With GGA-PBEsol, we obtain for the band of the Si-O stretch of OH bonded to Si (3 modes per cell) at the reacting site after the step O-H* + Hf(NMe2)4 → O-Hf(NMe2)3* + HNMe2 on β-Si3N4(0001) with OH and NH coverages of 6.0 and 6.0 nm⁻² (1.5 nm² supercell) (remark: the product may have lower forms) a mean length of the stretching bonds of 1.641 Å.

With r²SCAN+rVV10, we obtain for the band of the C-C stretch of CH bonded to two C and Ru (mixed with the C-C stretch of CH bonded to two C; the lower in wavenumber of 2 such; one mode per cell) at the reacting site before the step C5H5* + H* → CpH (earlier: CpH dissociates at a bond to H) on clean Ru(0001) (1.0 nm² supercell) a mean length of the stretching bonds of 1.460 Å, a Cartesian force constant between the bond's two atoms (along the bond) of 22.5 eV/Å² and a share of the named motion in the band of 45 %.

With rev-vdW-DF2, we obtain for the band of the antisymmetric Si-O stretch of O bonded to two Si (one mode per cell) at the reacting site after the step O-H* + SiMe3(OMe) → O-SiMe2(OMe)* + CH4 on α-cristobalite SiO2(101) with 4.9 single silanols per nm² (1.6 nm² cell) (remark: the product may have lower forms) a mean length of the stretching bonds of 1.621 Å.

Calculations on the band of the C-H stretch of CH2 bonded to two C (the higher in wavenumber of 2 such; one mode per cell) at the reacting site after the step Ru(chd)(CO)3 → Ru(chd)(CO)2* + CO (chd = 1,3-cyclohexadiene) on hydroxylated α-Al2O3(0001) (15.3 bridging OH/nm²) (1.4 nm² supercell) with r²SCAN+rVV10 (remark: the product may have lower forms) yield a mean length of the stretching bonds of 1.094 Å and a Cartesian force constant between the bond's two atoms (along the bond) of 29.4 eV/Å².

With r²SCAN+rVV10, we obtain for the band of the Si-H stretch of SiH bonded to three Si (one mode per cell) at the reacting site before the step Si-H* + SiPh(OMe)3 → Si-SiPh(OMe)2* + MeOH on H/Si(100)-(2×1) at 1 ML coverage (one H on each dimerized Si) (1.2 nm² supercell) a mean length of the stretching bonds of 1.493 Å and a Cartesian force constant between the bond's two atoms (along the bond) of 16.1 eV/Å².

With r²SCAN+rVV10, we obtain for the band of the symmetric C-H stretch of CH3 bonded to Al (one mode per cell) at the reacting site before the step O-AlMe(OiPr)* + H2O → O-Al(OH)(OiPr)* + CH4 (earlier: AlMe2(OiPr) monomer binds at O-H and loses Me as CH4) on a-InGaZnO4 with 6.9 surface OH sites per nm² (1.2 nm² supercell) (remark: one small patch, and a learned potential made the glass) a mean length of the stretching bonds of 1.095 Å and a Cartesian force constant between the bond's two atoms (along the bond) of 29.8 eV/Å².

Calculations on the band of the antisymmetric N-C stretch of CH3 bonded to N (mixed with the rock of CH3 bonded to N; one mode per cell) at the reacting site before the step NMe2* → MeN=CH2* + H* (earlier: NMe2 is adsorbed alone) on clean Mo(110) (1.1 nm² supercell) with GGA-PBEsol yield a mean length of the stretching bonds of 1.464 Å.

With r²SCAN+rVV10, we obtain for the band of the C-H stretch of CH bonded to two C and Ru (the lower in wavenumber of 2 such; one mode per cell) at the reacting site after the step RuCp2 → C10H9Ru* + H* (RuCp2 dissociates at a C-H bond of a ring) on Ir(111), with a quarter layer of O in fcc hollows (2×2) (1.0 nm² supercell) (remark: the product may have lower forms) a mean length of the stretching bonds of 1.085 Å and a Cartesian force constant between the bond's two atoms (along the bond) of 31.9 eV/Å².

Calculations on the band of the O-H stretch of OH bonded to two Hf (the higher in wavenumber of 2 such; one mode per cell) at the reacting site after the step O-H* + O-MoO2Cl* → (O)2MoO2* + HCl (earlier: MoO2Cl2 binds at O-H and loses Cl as HCl) on hydroxylated m-HfO2(001) surface at a bridging OH coverage of 7.6 nm⁻² (1.1 nm² supercell) with rev-vdW-DF2 (remark: the product may have lower forms) yield a mean length of the stretching bonds of 0.969 Å.